DFT results

Within DFT (r2SCAN), CsBeAsO4 (Pna2_1, orthorhombic) is found to have an E_f of -2.1 eV/atom.

V4IrC2 (Cmcm, orthorhombic) was studied in DFT (r2SCAN), where its bulk elastic modulus equals 271 GPa.

a Fe4Co3(10-14) slab (R-3m, rhombohedral) was studied in DFT (r2SCAN), where its surface energy γ equals 2.8 J/m^2.

a Sc3Sn7(131) slab (Cmmm, orthorhombic) was studied in DFT (r2SCAN), where its WF equals 4.0 eV.